| Compound | Symmetry | System | Method | Remark | Formation energy [eV per atom] | expt. |
|---|---|---|---|---|---|---|
| CO2 | P6222 | - | DFT (r2SCAN) | doubtful: it includes the strain energy of another functional's geometry | -0.67 | - |
| normal spinel Mg₂SnO₄ | - | - | PBE+D3(BJ) | - | -2.38 | - |
| Au₅CuSn₆ | P-3m1, #164 | - | DFT (PBE) | - | -0.17 | - |
| MoP | P63/mmc | - | DFT (PBE) | - | -0.63 | - |
| SnSi₅ | Pm, #6 | - | MACE-MPA-0 (machine-learned potential) | - | 0.09 | - |
| CsPbBr2Cl | P4/mmm | - | DFT (PBEsol) | - | -1.44 | - |
| ordered Al₀.₄In₀.₄Ga₀.₂P₀.₆As₀.₄ | Pm, #6 | - | MS2 | doubtful: it includes the strain energy of another functional's geometry | -0.42 | - |
| ordered TiNCl₀.₇₅Br₀.₂₅ | Fmm2, #42 | nanosheet, 1 layer thick | PBE+D3(BJ) | - | -1.55 | - |
| TaNbO5 | Pmn21 | - | DFT (LDA) | - | -3.11 | - |
| 3R-Nb₂CS₂ | - | nanosheet, 1 layer thick | rev-vdW-DF2 | - | -1.00 | - |
| IrO₂ | P4₂/mnm, #136 | - | DFT (PBE) | - | -0.79 | formation enthalpy = -250 kJ/mol |
| alpha-TiCl₃ | R-3, #148 | nanosheet, 1 layer thick | PBE+D3(BJ) | - | -1.66 | - |
| LiZn | Pm-3m, #221 | - | MS2 | doubtful: it includes the strain energy of another functional's geometry | -0.10 | - |
| HfGe2TiO8 | I-4 | - | DFT (r2SCAN) | doubtful: it includes the strain energy of another functional's geometry | -2.67 | - |
| β-Na₃SbS₄ | - | - | DFT (r2SCAN) | - | -0.95 | - |
| ordered Ta₀.₅Nb₀.₅As₀.₅P₀.₅ | Imm2, #44 | - | DFT (r2SCAN) | - | -0.89 | - |